the reaction BHOC(CH3)(CHC(CH3)(O))* → BOC(CH3)(CHC(CH3)(O))* + H* on Ru(10-15) by rev-vdW-DF2 => B-H separation at the saddle point for the dissociating bond 1.83 Å, absolute value of the transition-state imaginary frequency, frozen slab 469 cm^-1, net atomic Bader charges summed over the adsorbate in the transition state -0.96 e, zero-point energy correction to the forward activation energy -0.10 eV
elementary step BHCl* + * → BCl* + H* on Mo(321) by rev-vdW-DF2 => B-H separation at the saddle point for the dissociating bond 1.97 Å, absolute value of the transition-state imaginary frequency, frozen slab 608 cm^-1, net atomic Bader charges summed over the adsorbate in the transition state -1.05 e, zero-point energy correction to the forward activation energy -0.08 eV
elementary step BH3* + * → BH2* + H* on Cu(111) by rev-vdW-DF2 => B-H separation at the saddle point for the dissociating bond 2.00 Å, absolute value of the transition-state imaginary frequency, frozen slab 607 cm^-1, net atomic Bader charges summed over the adsorbate in the transition state -0.36 e, zero-point energy correction to the forward activation energy -0.09 eV
decomposition of adsorbed BH2N(C(CH3)(NCH3))(CH3) to adsorbed BHN(C(CH3)(NCH3))(CH3) and adsorbed H over Rh(111) by rev-vdW-DF2 => B-H separation at the saddle point for the dissociating bond 1.72 Å, absolute value of the transition-state imaginary frequency, frozen slab 245 cm^-1, net atomic Bader charges summed over the adsorbate in the transition state 0.14 e, zero-point energy correction to the forward activation energy -0.07 eV